First-principles data

orthorhombic CuCa$_2$O$_3$ [Immm], (100) surface, 8.1 Å thick film by PBEsol → density of states within about 0.2 eV of the Fermi level 0.235 states/eV per atom
tetragonal PtCaGeSi$_2$ [I4mm] by WC → density of states within about 0.2 eV of the Fermi level 0.272 states/eV per atom
SrZn2Sn2 [P21/m], (100) surface, 9.4 Å film by r²SCAN → work function 3.78 eV
orthorhombic Sn$_3$Mg$_4$ [Immm], neutral tin-on-magnesium antisite defect (next to 7 Mg and 5 Sn), 35-atom host supercell, Mg-rich regime by PBEsol → defect formation energy 0.57 eV